Computed values

r2SCAN meta-GGA predicts that SrMg₆Si₂ (C2/m) has an average volume per atom of 23.7 Å³ per atom.
r2SCAN meta-GGA predicts that PdSn₂ (Pnnm) has an average energy of a set of vacancies of 1.38 eV.
r2SCAN meta-GGA predicts that Sc₅ZrN₄ (C2/m) has an equilibrium crystal shape (ECS) elongation of 1.01, a Wulff shape flatness of 1.09, a percentage area of the main crystallographic form in the equilibrium habit of 62 %, a surface energy weighted by Wulff facet area fractions of 1.32 J m-2, a nanoparticle formation energy (size 5 nm) of -1.534 eV per atom and a sphericity of the Wulff shape of 0.82.
r²SCAN+rVV10 predicts that the neutral point defect V_F in Mg₂HgF₆ (P3̄1m) (at the F-rich extreme) has an energy of formation of 4.86 eV.